Calculated properties

Calculations on monoclinic GaAl3Sr2S4Se4 in Pm with r²SCAN+D4 yield a formation energy of -1.54 eV per atom.